Simulation summary

RPBE//rev-vdW-DF2 predicts that the CH3O* → HCHO* + H* step on the (101) face of Al/Cu-terminated θ-CuAl2 has an intrinsic activation energy of the surface step, from the adsorbed reactant of 1.76 eV.

r²SCAN+rVV10//rev-vdW-DF2 gives the reaction NiCl2* → NiCl* + Cl* on Al-terminated NiAl(100) (remark: the same calculation in rev-vdW-DF2 missed its lab check; it probably has a faster way to split) an intrinsic activation energy of the surface step, from the adsorbed reactant of 0.22 eV and a transition-state energy relative to the gas-phase reactant of -5.15 eV.

rev-vdW-DF2 predicts that the reaction Rh(acac)(cod)* → Rh(cyclo[CCH2CH2CHCHCH2CH2CH])(acac)* + H* on Rh(211) precovered with 1.1 acac per nm² (1.78 nm² cell, acac: acetylacetonate, cod: 1,5-cyclooctadiene) (remark: this method missed its lab check on clean surfaces' barriers) has an intrinsic activation energy of the surface step, from the adsorbed reactant of 0.28 eV and a transition-state energy relative to the gas-phase reactant of -3.20 eV.

RPBE//rev-vdW-DF2 gives the reaction Ir(hfac)(CO)2* → Ir(CO)2* + hfac* on Ir(211) precovered with 2.2 B per nm² (1.82 nm² cell, hfac: hexafluoroacetylacetonate) (remark: DFT didn't follow the whole path) an intrinsic activation energy of the surface step, from the adsorbed reactant of 1.27 eV and a transition-state energy relative to the gas-phase reactant of -0.36 eV.